Calculated properties

When cluster of 4 Nb atoms on Rh(111) (unreacted with the surface) is calculated with RPBE (remark: the same calculation in r2SCAN+rVV10 missed its lab check), the heaped or upright form energy, taken relative to the flat-lying form is 1.14 eV.